Computed values

oxygen vacancy with incorporated nitrogen near the interface between amorphous SiO2 and the amorphous InGaZnO4 beneath it, 3.3 Å into the amorphous InGaZnO4 from interface 1 by TASK (remark: one site in one model; the passivant doesn't stay bonded at the defect; includes a wider rearrangement of the stack; an unsure charge correction; its depth differs with its charge; the same calculation in HSE06 missed its lab check) -> E(+4/+1) − E_V, with E_V of amorphous InGaZnO4 1.21 eV